According to r2SCAN+rVV10, ZnTa2O6 [P42/mnm] has a ρ of 8.49 g/cm^3, an energy above the convex hull of competing phases of 9 meV per atom and a cohesive energy per atom of 6.77 eV/atom.

At the vdW-DF-cx level, Pr2GeAs [Cmcm] shows a ρ of 6.75 g/cm^3, an energy above the convex hull of competing phases of 12 meV per atom and a DOS at EF of 0.39 per eV per atom.

At the r2SCAN+rVV10 level, K2PbBe2F8 [R-3m] shows a ρ of 4.49 g/cm^3, an energy above the convex hull of competing phases of -13 meV per atom and a cohesive energy per atom of 4.78 eV/atom. Measurements on K2PbBe2F8 (R-3m) find a density of 4.29 g/cm³ (palmierite type, X-ray diffraction).

At the vdW-DF-cx level, SbS [P21/c] shows a ρ of 4.60 g/cm^3, an energy above the convex hull of competing phases of 153 meV per atom and a DOS at EF of 0.04 per eV per atom.